Simulation summary

atomic hydrogen adsorbed on the Al–Ni-terminated (110) surface of NiAl, 7 H* per cell, areal density 10.0 nm⁻², weakest-binding H at its minimum-energy site, other H* staying adsorbed; rev-vdW-DF2; h_H above the clean-surface top atomic plane 1.13 angstrom; shortest H–Ni distance 1.60 angstrom; shortest H–Al distance 1.99 angstrom; distance d_H–H to the nearest neighbouring H of the overlayer 2.39 angstrom; q_Bader(H) -0.55 e